Calculated properties

[the study of doping limits (r2SCAN, against HSE06's band edges)] tetragonal AsCu3S4: n-type doping limit below the conduction band minimum = 0.14 eV, p-type pinning level E_pin − E_VBM = -1.17 eV
[r2SCAN+rVV10] BeNPr (No. 63): exfoliation energy = 277.19 meV/Å^2
[r²SCAN] ordered ZnTe0.2Se0.8 (No. 119): computed Eg (direct) = 1.58 eV
[r²SCAN] AgAuS2 (No. 12): elastic shear modulus = 12 GPa, elastic modulus (E) = 33 GPa
[r²SCAN] Au2HgS2Se2Si (No. 5): E_f = -0.28 eV per atom
[r²SCAN] Al2BaGeS6 (No. 1): elastic shear modulus = 19 GPa, elastic modulus (E) = 48 GPa
[r2SCAN+rVV10] NiCd4In7Sn4As16 (I-4): bulk modulus = 60 GPa
[r2SCAN+rVV10] C2K2Pd (No. 164): theoretical density = 2.97 g/cm3, energy above the lowest-energy combination of other phases = -6 meV atom⁻¹, cohesive energy = 4.38 eV per atom